DFT results

Calculations on an In atom (bonded to 5 O; to 6 O without the defect; 2.06 Å from the defect) at an O vacancy with one H 2.1 Å away (charge -1; as H on metal; the missing O was bonded to 3 In; the metals nearest to the vacant site are In at 1.8 Å, In at 2.1 Å, In at 2.5 Å, In at 3.7 Å and In at 3.7 Å) in amorphous In-Ga-Zn oxide (In:Ga:Zn = 3:1:2) with LAK on r²SCAN geometries (remark: such values missed their lab check, which had only other elements; a learned potential made the glass; the structure isn't a minimum in HSE06; it may ionize in a larger cell; metals trap two of the electrons, and in HSE06 such forms are almost never as stable as charge +1) yield a ¹¹⁵In quadrupolar coupling constant C_Q of 257 MHz. With HSE06 on r²SCAN geometries, we obtain for an In atom (bonded to 5 O at 2.04 to 2.29 Å) in amorphous mixed oxide of indium, gallium and zinc in the atomic proportions 1:4:1 (defect-free quenched configuration #4) (remark: such values missed their lab check, which had only other elements; a learned potential made the glass) a ¹¹⁵In quadrupolar coupling constant C_Q of -351 MHz. With LAK on r²SCAN geometries, we obtain for an In atom (bonded to 6 O; 3.85 Å from the defect) at an O vacancy holding one H (charge -1; as H on metal; the missing O was bonded to 1 In, 1 Ga and 1 Zn; nearest metals In at 1.9 Å, Ga at 2.0 Å, Zn at 2.4 Å, In at 2.5 Å and Ga at 3.0 Å) in amorphous mixed oxide of indium, gallium and zinc in the atomic proportions 3:2:1 (remark: such values missed their lab check, which had only other elements; a learned potential made the glass; it may ionize in a larger cell; metals trap two of the electrons, and in HSE06 such forms are almost never as stable as charge +1; includes a lasting rearrangement of the glass) a ¹¹⁵In quadrupolar coupling constant C_Q of -215 MHz. Calculations on an In atom (bonded to 5 O at 2.07 to 2.21 Å) in amorphous In-Ga-Zn oxide (In:Ga:Zn = 5:1:6) (defect-free, quenched sample 5) with r²SCAN (remark: such values missed their lab check, which had only other elements; a learned potential made the glass) yield a ¹¹⁵In quadrupolar coupling constant C_Q of -208 MHz and a quadrupolar asymmetry parameter ηQ of 0.58.